At the MS-PBEl level, a neutral V vacancy in HfVCo4 (F-43m) (24-atom cell, from the pure elements) (remark: doubtful: it includes the strain energy of another functional's geometry) shows an E_f of 2.47 eV. At the PBEsol level, a neutral O interstitial in Sr2Pd6BSi (C2/m) (30-atom cell, from the pure elements) shows an E_f of -2.06 eV. According to r2SCAN+SOC, a neutral Ir vacancy (site 2 of 2) in Mg3Ir2ZnSi2 (P3m1) (32-atom cell, from the pure elements) (remark: doubtful) has an E_f of 3.86 eV. According to rMS-RPBEl, a neutral Ga vacancy (site 3 of 3) in Mg6Ga5Al (Immm) (36-atom cell, from the pure elements) (remark: doubtful: it includes the strain energy of another functional's geometry) has an E_f of 1.14 eV.